Simulation summary

CaF2 in Fm-3m, interstitial H, charge -1 by r2SCAN meta-GGA (remark: such values missed their lab check, which had only other elements) => initial-state F 1s binding-energy shift from the perfect crystal (mean over 8 atoms 2.5 Å from the defect's centre) -0.54 eV, initial-state Ca 2p binding-energy shift from the perfect crystal (mean over 6 atoms 2.6 Å from the defect's centre) -0.45 eV, initial-state F 1s binding-energy shift from the perfect crystal (one atom 4.5 Å from the defect's centre) -0.53 eV, initial-state Ca 2p binding-energy shift from the perfect crystal (one atom 4.7 Å from the defect's centre) -0.53 eV